Simulation summary

Crystal, Space group, Theory, Remark, Result, experiment
Fe2Mo3O12, #44, r2SCAN+U, -, cell volume per atom 25.0 Å³ per atom, -
Nb3Ni3Si2B, #189, r2SCAN meta-GGA, -, density ρ 7.58 g/cm^3; energy above the convex hull of competing phases 184 meV/atom; atomization energy per atom 5.96 eV/atom; electronic density of states at the Fermi level N(EF) 0.92 per eV per atom, -
Fe2InCrSe6, #12, r2SCAN meta-GGA, -, maximum magnetic moment on an individual atom 3.47 Bohr magnetons; spontaneous magnetization 0.14 T; energy of the lowest non-ferromagnetic order relative to the ferromagnetic state -215.5 meV per magnetic atom, -
Li2FeTiO4, #8, r2SCAN+U, -, density ρ 4.09 g/cm^3; energy above the convex hull of competing phases 39 meV/atom, -
SrGeO3, #19, the RPA on formation and cohesion (on PBEsol's orbitals), -, RPA-calculated E_form -2.50 eV/atom; RPA cohesive energy 4.97 eV/atom, -
LaAgOS, #129, r2SCAN meta-GGA, -, density ρ 6.50 g/cm^3; energy above the convex hull of competing phases -16 meV/atom; atomization energy per atom 5.37 eV/atom, "density 6.3 g/cm³ (directly measured, not from X-ray cell, measured density)"
Cs2LiAuI6, #139, HSE06 hybrid DFT, -, calculated Eg^dir 1.36 eV, -
CrSbO4, #65, r2SCAN+rVV10, -, total magnetic moment per atom 0.00 Bohr magnetons per atom, -
Sr2NbO3N, #36, r2SCANh, -, cell volume per atom 14.8 Å³ per atom, -
Ba3C2Te2, #164, HSE06 hybrid DFT, -, calculated bandgap energy 2.45 eV, -
BaAg2Cd2, #139, GGA-PBE, -, density ρ 6.91 g/cm^3; energy above the convex hull of competing phases -3 meV/atom; atomization energy per atom 1.93 eV/atom; electronic density of states at the Fermi level N(EF) 0.45 per eV per atom, -
NaP2N3F2, #8, HSE06 hybrid DFT, -, cell volume per atom 14.4 Å³ per atom, -
Rb2AgVSe4, #70, GGA-PBE, -, formation energy per atom -0.88 eV/atom, -
CdMnIrO6, #163, r2SCAN meta-GGA, -, maximum magnetic moment on an individual atom 2.43 Bohr magnetons; spontaneous magnetization 0.00 T, -
BaFe2O3, Immm, r2SCAN+U, -, total magnetic moment per atom 0.00 Bohr magnetons per atom, -
DyRhPd6, #225, r2SCAN meta-GGA, 4f levels left out, calculated bandgap energy 0.00 eV, -